AgLi3H4 (space group #31) | HSE06+D3 | net spin moment 0.00 Bohr magnetons per atom